formula	space group	case	theory	remark	ideal strength in tension (first peak of the true stress vs. strain curve) [GPa]	nominal tensile strain at the stress maximum [%]
aluminum arsenide	F-43m, no. 216	under a constant hydrostatic pressure of 4 GPa, in tension along [100], other stresses relaxed, stress and strain counted from the hydrostatic state	r2SCAN meta-GGA	not checked against measurements; in r2SCAN an instability sets in before the peak	29.6	32.5